First-principles data

a-SiO₂ surface, F surface density 4.1 nm⁻², ligand transfer F* + AlH(CH3)2 → H* + AlF(CH3)2, which hands H to a top Si atom (originally bonded to 3 O and 1 F), A = 1.45 nm² per surface cell | r²SCAN+rVV10 (remark: this method missed its lab check on barriers; a higher saddle may lie on the way; one patch of a glass that a learned potential made; the surface is metastable, as it has a lower form) | Ea from the adsorbed state 0.38 eV | transition-state energy relative to the separated reactants -0.32 eV | reverse activation energy from the adsorbed products 0.45 eV | highest overall barrier between any state and a later state, with the desorption step counted 0.38 eV
hydrogen interstitial (H_i) in amorphous In-Ga oxide with In:Ga = 1:5, S1 (180-atom structural model) | r²SCAN + transition-state theory (remark: a learned potential made the glass; the activation energy is too high, to judge by measurements) | base-10 logarithm of the diffusivity prefactor D0 in cm²/s in the +1 charge state, 100–400 °C -1.6
Cu substituting for Co at the coincidence interface of Si-terminated CoSi2(111) with Si-terminated 3C-SiC(111), one solute atom per 1.10 nm², matched at 9:13 surface cells, rotated by 13.9°, SiC strained by 1.5% and 1.5% | GGA-PBEsol (remark: not checked against measurements; an idealized interface, with no sites tried inside the SiC) | energy change on moving the solute from a substitutional site in bulk CoSi₂ to the most stable segregation site -0.31 eV
reaction Cu(CF2C(O)CHC(CF3)O)(hfac)* → Cu(CF2C(O)CHC(CF3)O)* + hfac* on Al/Cu-terminated η2-CuAl(001) (axes b < c < a), hfac: hexafluoroacetylacetonate | optB88-vdW//rev-vdW-DF2 (remark: the same calculation in rev-vdW-DF2 missed its lab check; only an estimate, as no saddle converged; further bonds break past the saddle) | intrinsic activation energy of the surface step, from the adsorbed reactant 0.34 eV
amorphous oxide with a metal composition of In:Ga:Zn = 3:1:1, O atom (bonded to 4 In; 2.63 Å from the defect) at an O vacancy holding two H (charge +2; as one H on metal and a hydroxyl; the missing O was bonded to 2 In and 1 Ga; nearest metals Ga at 1.7 Å, In at 2.3 Å, In at 2.9 Å, In at 3.3 Å and Zn at 3.4 Å) | r²SCAN (remark: such values missed their lab check; a learned potential made the glass; includes a lasting rearrangement of the glass; the sign means little, as η is near 1) | ¹⁷O quadrupole coupling C_Q (eQV_zz/h) 1.99 MHz | EFG asymmetry parameter η 0.97
amorphous In-Ga mixed oxide with a molar In-to-Ga ratio of 3:1, O atom (bonded to 3 In; 3.63 Å from the defect) at an O vacancy (charge +2; the missing O was bonded to 3 In and 1 Ga; nearest metals In at 2.0 Å, In at 2.0 Å, Ga at 2.2 Å, In at 2.6 Å and Ga at 3.7 Å) | r²SCAN (remark: not checked against measurements; a learned potential made the glass; without the cell's charged background, about 0.2 eV higher per unit of positive charge; with the core hole its sign may differ) | initial-state contribution to the O 1s binding energy shift from the average over O atoms in the defect-free film -0.65 eV | initial-state O 1s core-level binding energy shift relative to the same atom in the defect-free structure -0.11 eV
reaction Rh(C2H4)2(acac)* → Rh(CH3C(O)CHC(CH2)O)(C2H4)2* + H* on Rh(111) precovered with 10.2 O per nm², 1.57 nm² cell, acac: acetylacetonate | optB88-vdW//rev-vdW-DF2 (remark: the same calculation in rev-vdW-DF2 missed its lab check on clean surfaces' barriers; any barrier to entering the layer is left out) | apparent activation energy relative to the gas-phase reactant -0.49 eV
polar orthorhombic ZrO₂ (space group 29) with cation-site Nd at 6.25% and compensating O vacancies on 1.56% of the O sublattice, (111) film biaxially strained by 0%, one Zr₃₀Nd₂O₆₃ SQS, P reversal in 32 f.u., lowest path found, path unconstrained | LDA (remark: not checked against measurements) | switching barrier Eb 22.5 meV per formula unit
polar orthorhombic (Pca21) Hf₀.₅Zr₀.₅O₂ with Al on 6.25% of the cation sites and Ta on 6.25% of the cation sites, Hf₁₄Zr₁₄Al₂Ta₂O₆₄ SQS (one configuration), (001) film strained biaxially by -2%, collective polarization reversal, anions crossing the cation planes, Pbcm-mediated | HSE06 on r²SCAN+rVV10 geometries (remark: not checked against measurements) | switching barrier Eb 150.9 meV per formula unit
perovskite BaZrO₃ with 1 Zn and 2 Ta both substituting for Zr per 8 formula units, lowest-energy configuration in the search, zero-stress geometry, symmetry P4/mmm | r²SCAN+rVV10 (remark: not checked against measurements; its symmetry isn't settled) | effective coordination number (ECoN) of Zn 5.8 | largest Zn displacement magnitude u_max from ideal positions 0.00 Å | average distance from Ta to its bonded neighbors 1.995 Å | minimum bond length around Ta 1.958 Å | effective coordination number (ECoN) of Ta 6 | largest Ta displacement magnitude u_max from ideal positions 0.00 Å
bimolecular oxidative-addition reaction between Pt(PF₃)₃(g) and HI(g) producing PtHI(PF₃)₃(g) | ωB97M-V//ωB97X-D3(BJ) (remark: this method missed its lab check on activation energies; a lower saddle may exist; part of the path wasn't followed, so the barrier may be higher) | ΔH‡(298 K) from separated reactants on the singlet surface -14.5 kJ mol⁻¹
aqueous Si-Si cleavage reaction between HF and the SiH(SiH₃)₂-SiH₃ cluster model of silicon, microsolvated by 2 additional H2O, c(etchant) = 1 mol/L, direct path without an adduct | ωB97M-V/SMD//B3LYP-D4 (remark: this method missed its lab check; the change with temperature is unreliable) | maximum Gibbs energy rise from the reactants or any minimum to a later transition state at 80 °C 144.0 kJ mol⁻¹ | decadic logarithm of the Eyring–Polanyi rate per bond in s⁻¹ at 80 °C with etchant at 1 mol dm⁻³ -8.4
AlN, point defect Fe(Al), charge -1, spin 2, about Cs symmetry, nucleus: Fe with 4 N at 2.02 to 2.08 Å, part of the defect and with the most spin | HSE06 | atomic spin population (Voronoi partitioning) 3.621 electrons | Ns↑ − Ns↓ in the atom's PAW sphere 0.022 electrons | spin-up minus spin-down p occupation in the atom's PAW sphere 0.065 electrons | integrated d spin density inside the atomic PAW sphere 3.427 electrons
amorphous oxide with a metal composition of In:Ga:Zn = 10:1:1, Ga atom (neighbours O at 1.87, 1.88, 1.96 and 1.98 Å; H at 1.79 Å; nearest metal Zn at 3.01 Å; 1.79 Å from the defect) at an O vacancy holding one H (charge +1; as H on metal; the missing O was bonded to 1 In, 1 Ga and 1 Zn; nearest metals Ga at 1.8 Å, Zn at 2.0 Å, In at 2.2 Å, In at 3.3 Å and In at 3.7 Å) | r²SCAN (remark: not checked against measurements; a learned potential made the glass; the structure isn't a minimum in HSE06; without the cell's charged background, about 0.2 eV higher per unit of positive charge; with the core hole its sign may differ) | initial-state contribution to the Ga 1s binding energy shift from the average over Ga atoms in the defect-free film 0.18 eV | initial-state Ga 1s core-level binding energy shift relative to the same atom in the defect-free structure 0.56 eV
amorphous Al₂O₃ capacitor with TaN(001) electrodes and 4.8 excess O atoms per nm², N atom (bonded to 6 Ta at 2.17 to 2.29 Å; bonded to the added Ta; in the electrode's outer plane) at Ta on Al's site (2.4 Å into the amorphous Al2O3 from the electrode's outer plane) in a stack | LAK ΔSCF on r²SCAN geometries (remark: atoms' shifts narrowly missed their lab check; one small model of the interface; the stack has a lower, rebuilt form) | Fermi-level-referenced N 1s binding energy (calibrated with one measured line) 397.79 eV | shift in the nitrogen 1s binding energy from its average in the interior of the electrode in the structure without the defect -0.31 eV
*CH₃F → *CH₃ + *F on NiAl(100) (Al-terminated) | harmonic transition-state theory on r²SCAN+rVV10//rev-vdW-DF2 (remark: the same calculation in rev-vdW-DF2 missed its lab check on barriers; a structure isn't fully relaxed; the program warned about an electronic state) | base-10 logarithm of the forward reaction rate constant in s⁻¹ at 200 °C 11.2 | base-10 logarithm of the forward reaction rate constant in s⁻¹ at 300 °C 11.6 | base-10 logarithm of the forward reaction rate constant in s⁻¹ at 400 °C 11.9 | log10 of the site-normalized backward rate constant in s⁻¹ at unit coverages, 300 °C -17.5 | log10 γ at 300 °C, γ = reaction probability per gas-surface collision 0.0
uncovered (0001) face of ruthenium, band of the symmetric W-C stretch of C bonded to O and W (one mode per cell) at the reacting site after the step W(CO)6 → W(CO)5* + CO*, A_cell = 1.0 nm² | r²SCAN+rVV10 (remark: not checked against measurements; the product may have lower forms) | per-cell infrared absorption intensity for light polarized normal to the surface 5.6 km/mol
boron substituting for silicon with added hydrogen close to the interface of SiO₂ with the (0001) and (000-1) faces of 4H-SiC, depth 3.7 Å in the 4H-SiC, SiO₂ on Si-face (0001), interface 1 | HISS (remark: one site in one model; not checked against measurements) | detachment energy of hydrogen as a free atom, with the charge state staying at 0 3.97 eV | detachment energy of hydrogen as a free atom, with the charge state staying at -1 0.70 eV | binding energy relative to an isolated H atom (positive if bound) with the Fermi level at the 4H-SiC valence band maximum 3.97 eV | Eb vs. free H atom (EF = Ev + Eg/2 in 4H-SiC, > 0 if bound) 2.96 eV | binding energy relative to an isolated H atom with the Fermi level at the conduction band minimum of 4H-SiC (positive = bound) 1.12 eV
reaction Pt(CH3C(O)CHC(CH2)O)(acac)* → Pt(acac)* + CH3C(O)CHC(CH2)O* on Si-terminated PtSi(011) (axes b < a < c), acac: acetylacetonate | RPBE//rev-vdW-DF2 | intrinsic activation energy of the surface step, from the adsorbed reactant 0.29 eV
freestanding monolayer h-BN, recoil ejection of B from the surface, one trajectory, outermost B atom with 3 B-N bonds to the surface given 21.0 eV at 25° from the outward surface normal, random unshadowed azimuth, cell area 4.06 nm², T = 0 K | r²SCAN molecular dynamics | normal kinetic energy of the B atom at 3.34 fs 15.00 eV | normal kinetic energy of the B atom at 6.62 fs 10.50 eV | normal kinetic energy of the B atom at 10.61 fs 6.68 eV | normal kinetic energy of the B atom at 15.41 fs 4.89 eV | normal kinetic energy of the B atom at 20.91 fs 3.38 eV | normal kinetic energy of the B atom at 28.61 fs 1.96 eV
MeOH adsorbed on bare 4H-SiC(11-20), coverage 0.93 per nm², reacted: split into CH3O (on Si) and H (on C), 1 O-H bond opened | r²SCAN+rVV10 (remark: this method missed its lab check; other products may be lower) | reactive adsorption energy E_ads vs. gas-phase adsorbate (more negative = stronger binding) -3.48 eV
HfC (space group Fm-3m), In on Hf's site | RPBE on r²SCAN geometries (remark: not checked against measurements) | solution energy of In relative to bulk In and bulk Hf 6.18 eV
aqueous cleavage of the Si-O bond of Si-OH at a corner of the cube Si8O12, whose other corners bear H (a cluster model of SiO2) by water, microsolvated by 3 additional waters, in pure water, associative channel, not the lowest located | r²SCAN-D4/SMD//B3LYP-D4 (remark: this method missed its lab check) | maximum Gibbs energy rise from the reactants or any minimum to a later transition state at 25 °C 82.6 kJ mol⁻¹
SiH3SiHSiH3 adsorbed on Ru/Si-terminated CsCl-type RuSi(110) precovered with 2.1 tmm per nm², 0.97 nm² cell, tmm: trimethylenemethane | rev-vdW-DF2 (remark: the surface itself rearranges; a bond is so stretched that an adsorbate may be little more than its pieces; the layer rearranges into a higher form than its reference, and a lower one may exist) | adsorbate net charge from Bader charge analysis 0.21 e | work function shift upon adsorption -0.07 eV | harmonic ν_max of the adsorbate 2073 cm-1
amorphous Ga-Zn mixed oxide with a molar Ga-to-Zn ratio of 2:1, O atom (neighbours Ga at 1.89 Å (which has 4 O), Zn at 1.91 Å (3 O), Ga at 2.03 Å (3 O); 2.69 Å from the defect) at an O vacancy (charge 0; the missing O was bonded to 2 Ga and 1 Zn; nearest metals Ga at 1.5 Å, Ga at 1.7 Å, Zn at 2.6 Å, Zn at 3.2 Å and Ga at 3.6 Å) | LAK with a full core hole on r²SCAN geometries (remark: such values missed their lab check; a learned potential made the glass) | shift in the O K-edge absorption threshold with respect to the same atom without the defect -0.29 eV | change in oxygen K-edge X-ray absorption centroid energy from that of the same atom without the defect -0.08 eV
NiSi₂ (space group #225), W randomly substituted for Ni, Ni-site fraction 9%, overall site fraction 2.9/100 | GGA-PBEsol | N(EF) 0.27 states/(eV atom)
(V, N) co-doped rutile TiO₂ with 1 V replacing Ti and 1 N replacing O in 16 formula units, lowest-energy configuration in the search, zero-stress geometry, symmetry Cm, a ≤ b along the parent rutile axes | LDA (remark: not checked against measurements; undoped rutile TiO2 comes out much too soft; includes local shifts around the defects) | avg. Ti polar shift ∥ a 0.007 Å | site-averaged Ti polar displacement δb 0.007 Å | site-averaged Ti polar displacement δc 0.037 Å
MFM capacitor at V = 0 (film: Pca21 ZrO₂ (111), both electrodes: Ru (0001)), 6 cation planes thick, hcp Ru strained to fit the film, abrupt single-domain model, polarization counted from cubic fluorite, with 1/2 O removed for each outermost cation at its top interface, polarized toward the top interface, planes counted from the interface that the polarization points away from | r²SCAN+rVV10 (remark: not checked against measurements) | DOS(EF) of cation plane 1 0.097 per eV per cation | DOS(EF) of cation plane 2 0.0053 per eV per cation | DOS(EF) of cation plane 3 0.00034 per eV per cation | DOS(EF) of cation plane 4 0.00039 per eV per cation | DOS(EF) of cation plane 5 0.0086 per eV per cation | DOS(EF) of cation plane 6 0.17 per eV per cation
BAs (space group #216), Be_i at the 90° As-core Shockley partial, Burgers vector 1/6⟨112⟩, line along ⟨110⟩, glide plane (111), core structure: glide set, with the double-period reconstruction, one defect per 13.5 Å of line | HSE06 on r²SCAN geometries (remark: the same calculation in r2SCAN missed its lab check in Si; the core shifts or is rebuilt, so it depends on the defects' spacing; includes the potential of a charged line, which depends on the cell) | defect–dislocation binding energy (>0 attractive), Fermi level 46% up the band gap, core charge -2, bulk charge +2 3.75 eV
AbA-BcB-AbA-BaB-CbC-stacked 5L WS₂, site order: bottom to top, uppercase = anion | optB86b-vdW (remark: not checked against measurements; this method probably binds layers somewhat too strongly) | interlayer binding energy per interface 25.18 meV/Å^2
MoO₂(acac)2 on B-precovered Mo(321) (16.2 B per nm²), 1.67 nm² cell, acac: acetylacetonate | RPBE//rev-vdW-DF2 (remark: the same calculation in rev-vdW-DF2 missed its lab check on clean surfaces) | surface binding energy of the adsorbate, Eb (negative if bound) -1.27 eV
zircon-type ZrSiO₄, point defect P(Si), 0 charge state, S = 1/2, symmetry close to Cs | DD-PBE0 on HSE06 geometries (remark: this charge is never the stable one) | integrated spin density summed over all O sites 0.22 electrons | integrated spin density summed over all P sites 0.01 electrons | integrated spin density summed over all Si sites 0.02 electrons | integrated spin density summed over all Zr sites 0.76 electrons